HSE06 ΔSCF run on SiO2/Si(111), Si atom (bonded to 3 O at 1.62 to 1.64 Å and 1 Si at 2.45 Å; 1.3 Å from the defect's centre; 6.1 Å into the amorphous SiO2 from the interface) at an O vacancy (charge 0; 5.6 Å into the amorphous SiO2 from the interface) in a stack (remark: atoms' shifts narrowly missed their lab check; one small model of the interface; the frozen core made Si's shifts 12% too large in test molecules) finished: defect-induced shift in the Si 2p binding energy of the same atom = -0.73 eV